Simulation summary

Task: estimate the r2SCAN meta-GGA result for O substituting for N (next to 3 Mo and 3 W) in hexagonal WMo2CrN4 (space group P-6m2) (1-in-16 replacement).
Answer: density of states within about 0.4 eV of the Fermi energy 0.555 states/eV per atom

Q: What does HSE06 hybrid DFT give for a neutral missing Ba atom (14-fold site) in orthorhombic Ba5Pt2In (space group Fmmm) (cell size N_atoms = 32)?
A: The density of states within about 0.4 eV of the Fermi energy is 0.572 states/eV per atom.

Task: estimate the TM result for neutral Ga on the Cu site in monoclinic InCuGa2O4 (space group C2/m) (cell size N_atoms = 32).
Answer: density of states within about 0.4 eV of the Fermi energy 0.155 states/eV per atom

Task: estimate the HSE06 hybrid DFT result for neutral La on the Rh site in hexagonal La2RhSi3 (space group P6/mmm) (cell size N_atoms = 24).
Answer: density of states within about 0.4 eV of the Fermi energy 0.367 states/eV per atom

Q: What does r2SCAN meta-GGA give for Ag substituting for Pd in trigonal Co5Pd (space group P-3m1) (dopant: Ag, 12.5%)?
A: The density of states within about 0.4 eV of the Fermi energy is 0.758 states/eV per atom, the spin polarization near the Fermi level is -64.54 %, the net spin magnetic moment per cell is 73.86 Bohr magnetons and the maximum spin magnetic moment on a single atom is 2.020 Bohr magnetons.

Task: estimate the vdW-DF2 result for a neutral missing Pt atom (4-fold site) in tetragonal Y2Pt3PdGa4 (space group P-4m2) (cell size N_atoms = 30).
Answer: density of states within about 0.4 eV of the Fermi energy 0.574 states/eV per atom

Q: What does DFT (PBEsol) give for a neutral Pd vacancy in ZrPd2Sb (space group P63/mmc) (32-atom cell)?
A: The density of states within about 0.4 eV of the Fermi energy is 0.505 states/eV per atom.

Task: estimate the r2SCAN+SOC result for a neutral missing Zr atom (site 1 of 3) in orthorhombic Hf2Zr4CN5 (space group Pmmm) (cell size N_atoms = 48).
Answer: density of states within about 0.4 eV of the Fermi energy 0.272 states/eV per atom

Q: What does MS0 give for a neutral missing Sr atom (20-fold site) in monoclinic Sr3Ag2Ga7 (space group C2/m) (cell size N_atoms = 36)?
A: The density of states within about 0.4 eV of the Fermi energy is 0.369 states/eV per atom.

Q: What does rVV10 give for neutral Se on the W site (next to 5 S and 1 Se) in triclinic ordered NbWS3.5Se0.5 (space group P1) (cell size N_atoms = 24)?
A: The density of states within about 0.4 eV of the Fermi energy is 0.387 states/eV per atom.

Q: What does BEEF-vdW give for Hf substituting for La (next to 2 S, 1 Sn and 3 Te) in triclinic ordered La3SnTe1.5S0.5 (space group P-1) (1-in-18 replacement)?
A: The density of states within about 0.4 eV of the Fermi energy is 0.519 states/eV per atom.

Q: What does DFT (PBEsol) give for O substituting for B in AlB2-type YB2 (space group P6/mmm) (1-in-16 replacement)?
A: The density of states within about 0.4 eV of the Fermi energy is 0.277 states/eV per atom.

Q: What does mBEEF give for hexagonal MgNiP (space group P63/mmc)?
A: The density of states within about 0.4 eV of the Fermi energy is 0.467 states/eV per atom.

Q: What does r2SCAN meta-GGA give for cubic RuPdSb (space group F-43m)?
A: The density of states within about 0.4 eV of the Fermi energy is 0.573 states/eV per atom, the G_VRH is 48.89 GPa, the Young's modulus (Voigt–Reuss–Hill average) is 133.1 GPa, the elastic stiffness constant C11 is 226.4 GPa, the elastic stiffness constant C12 is 126.1 GPa and the elastic stiffness constant C44 is 48.05 GPa.

Q: What does mBEEF give for neutral Zn on the Mg site in cubic MgHfCuZn (space group F-43m) (cell size N_atoms = 32)?
A: The density of states within about 0.4 eV of the Fermi energy is 0.348 states/eV per atom.

Q: What does DFT (PBEsol) give for a neutral missing N atom (site 3 of 3) in monoclinic Ga6N3P2As (space group Pm) (cell size N_atoms = 24)?
A: The density of states within about 0.4 eV of the Fermi energy is 0.152 states/eV per atom.

Task: estimate the HSE06 hybrid DFT result for La substituting for Sc (site 1 of 2) in hexagonal Sc4InSnC2 (space group P-6m2) (1-in-16 replacement).
Answer: density of states within about 0.4 eV of the Fermi energy 0.245 states/eV per atom

Task: estimate the vdW-DF result for Zn substituting for Ga in orthorhombic YRhGa (space group Pnma) (1-in-8 replacement).
Answer: density of states within about 0.4 eV of the Fermi energy 0.596 states/eV per atom

Task: estimate the HSE06 hybrid DFT result for a neutral missing O atom (5-fold site) in tetragonal Ba2CuTeO6 (space group I4/mmm) (cell size N_atoms = 30).
Answer: density of states within about 0.4 eV of the Fermi energy 0.056 states/eV per atom, spin polarization near the Fermi level -36.83 %, net spin magnetic moment per cell 2.157 Bohr magnetons and maximum spin magnetic moment on a single atom 0.690 Bohr magnetons

Q: What does vdW-DF2 give for monoclinic ordered MoP0.75As1.25 (space group Cm)?
A: The density of states within about 0.4 eV of the Fermi energy is 0.365 states/eV per atom.

Q: What does DFT-LDA give for orthorhombic RuNiSi (space group Pnma)?
A: The density of states within about 0.4 eV of the Fermi energy is 0.817 states/eV per atom.

Q: What does DFT (PBEsol) give for Zn substituting for Al (site 5 of 5) in tetragonal CoNiCu3Al5 (space group P4mm) (1-in-20 replacement)?
A: The density of states within about 0.4 eV of the Fermi energy is 0.279 states/eV per atom, the spin polarization near the Fermi level is -4.89 %, the net spin magnetic moment per cell is 1.899 Bohr magnetons and the maximum spin magnetic moment on a single atom is 0.532 Bohr magnetons.

Q: What does N12 give for a neutral Mn vacancy in MnFe2Ni (space group P-6m2) (36-atom cell)?
A: The density of states within about 0.4 eV of the Fermi energy is 1.593 states/eV per atom, the spin polarization near the Fermi level is -25.43 % and the maximum spin magnetic moment on a single atom is 2.897 Bohr magnetons.

Task: estimate the HSE06 hybrid DFT result for Cd substituting for Ca in rhombohedral CaScS2 (space group R-3m) (1-in-7 replacement).
Answer: density of states within about 0.4 eV of the Fermi energy 0.366 states/eV per atom

Q: What does DFT (PBEsol) give for neutral Zr on the vanadium site in tetragonal ZrVRh6 (space group P4/mmm) (cell size N_atoms = 32)?
A: The density of states within about 0.4 eV of the Fermi energy is 0.784 states/eV per atom.

Q: What does r2SCAN+D3(BJ)-ATM+SOC give for cubic Cu3IrIn8 (space group Pm-3m) (remark: doubtful)?
A: The density of states within about 0.4 eV of the Fermi energy is 0.402 states/eV per atom and the enthalpy of mixing ΔH_mix from the Fm-3m end members IrIn2 and CuIn2 is -0.928 meV per atom.

Task: estimate the HSE06 hybrid DFT result for neutral interstitial Cu in orthorhombic K2CuPbN6O12 (space group Fmmm) (cell size N_atoms = 44) (remark: doubtful: the run may have ended in a false, metastable or unconverged electronic or spin state).
Answer: density of states within about 0.4 eV of the Fermi energy 0.060 states/eV per atom, spin polarization near the Fermi level -99.98 % and maximum spin magnetic moment on a single atom 0.355 Bohr magnetons

Task: estimate the HSE06 hybrid DFT result for Li substituting for Pd (11-fold site) in trigonal Pd2Ge (space group P31m) (1-in-18 replacement).
Answer: density of states within about 0.4 eV of the Fermi energy 0.158 states/eV per atom

Q: What does vdW-DF-cx give for triclinic La3Au3Zn8 (space group P-1)?
A: The density of states within about 0.4 eV of the Fermi energy is 0.529 states/eV per atom.

Task: estimate the r2SCAN meta-GGA result for Sb substituting for Si (next to 6 Ni, 1 Ru and 6 Si) in rhombohedral RuNi3Si4 (space group R3) (1-in-16 replacement).
Answer: density of states within about 0.4 eV of the Fermi energy 0.295 states/eV per atom

Q: What does r2SCAN+SOC give for Ge substituting for C (site 1 of 3) in monoclinic Zr6C5 (space group C2/m) (1-in-15 replacement)?
A: The density of states within about 0.4 eV of the Fermi energy is 0.268 states/eV per atom.

Task: estimate the DFT (PBEsol) result for Os substituting for Ru in cubic Ba2MgRuO6 (space group Fm-3m) (1-in-4 replacement) (remark: not the ground state).
Answer: density of states within about 0.4 eV of the Fermi energy 0.412 states/eV per atom, spin polarization near the Fermi level 35.42 %, net spin magnetic moment per cell 6.294 Bohr magnetons and maximum spin magnetic moment on a single atom 1.127 Bohr magnetons